{"formula": "Si(110), with one H on each top Si atom", "case": "recoil ejection of SiH from the surface, kick 25° from the outward normal at a random open azimuth to the group SiH as a whole, which has 3 Si-Si bonds to the surface and whose Si lies 1.22 Å below the highest atom, 1.25 nm² cell at 0 K", "xc": "HSE06 on r2SCAN geometries", "remark": "the same calculation in r2SCAN missed its lab check on differences between elements' cohesive energies", "frozen-fragment dissociation energy for loss of neutral SiH [eV]": 7.37}